DFT results

amorphous In-Zn oxide (In:Zn = 5:1), O atom (bonded to 4 In; 3.71 Å from the defect) at an O vacancy (charge 0; the missing O was bonded to 2 In and 1 Zn; nearest metals In at 1.2 Å, In at 2.1 Å, Zn at 2.2 Å, Zn at 3.1 Å and In at 3.4 Å)
functional: LAK on r2SCAN geometries
remark: such values missed their lab check; a learned potential made the glass
¹⁷O C_Q: 3.34 MHz

fluorine diffusion along the coincidence-site-lattice interface between rhodium (111) and nitrogen-terminated TiN(111), matched at 16:13 surface cells, rotated by 13.9°, TiN strained by -0.4% and -0.4%
functional: r²SCAN
remark: this method missed its lab check; an idealized interface
Em of the F–vacancy complex on Rh sites, ∥ [1̄01]: 1.74 eV
Em of the F–vacancy complex on Rh sites, ∥ [12̄1]: 1.74 eV

the reaction CH3OH* → CH2OH* + H* on Ru(10-15) precovered with 8.9 CO per nm², 1.35 nm² cell
functional: rev-vdW-DF2
remark: not checked against measurements; the search may have missed a lower arrangement of the layer
ΔE_rxn (species adsorbed separately): 0.17 eV

amorphous Ga-Zn-O with Ga:Zn = 2:1, O atom (neighbours Ga at 1.84 Å (which has 4 O), Ga at 1.88 Å (4 O), Ga at 1.92 Å (5 O); 1.85 Å from the defect) at an O vacancy (charge +2; the missing O was bonded to 2 Ga and 1 Zn; nearest metals Ga at 1.9 Å, Ga at 2.2 Å, Zn at 2.5 Å, Ga at 3.4 Å and Ga at 3.5 Å), 1 eV broadening, energy scale calibrated to ZnO's measured peak
functional: r2SCAN with a full core hole
remark: not checked against measurements; a learned potential made the glass
O K-edge σ_abs at peak 1 of 2: 1.39 Mb
peak absorption cross section at the oxygen K edge (2nd peak out of 2): 0.48 Mb

Cl₂ on NH-terminated θ-TaN(0001), a complete NH layer occupying the next N sites, coverage 1.12 per nm², intact
functional: r2SCAN+rVV10
remark: an idealized termination; at best metastable, as a reacted form is lower in r2SCAN+rVV10
Bader net charge on the adsorbed molecule or its fragments: -0.41 e
work function change upon adsorption: 2.14 eV

amorphous In-Ga-O with In:Ga = 1:2, O atom (bonded to 3 In; 2.99 Å from the defect) at an O vacancy holding one H (charge -1; as H on metal; the missing O was bonded to 3 Ga; nearest metals Ga at 1.6 Å, Ga at 2.1 Å, Ga at 2.9 Å, In at 3.1 Å and In at 3.4 Å)
functional: HSE06 on r2SCAN geometries
remark: such values missed their lab check; a learned potential made the glass; metals trap two of the electrons, and in HSE06 such forms are almost never as stable as charge +1; includes a lasting rearrangement of the glass
¹⁷O C_Q: 5.75 MHz

gas-phase reaction SnPhCl3 → SnCl3 + Ph
functional: a collision-limit estimate on ωB97M(2)//PBE0-D3(BJ)
remark: not checked against measurements
log10 of the upper-bound first-order rate constant (s⁻¹) in the high-pressure limit at 400 °C: -6.1

ordered In₀.₁₂₅Al₀.₈₇₅N (space group Cm), Mo interstitial (Moᵢ), an ordered alloy
functional: r²SCAN
net atomic charge of Mo from Bader analysis, defect charge state 0: -0.22 e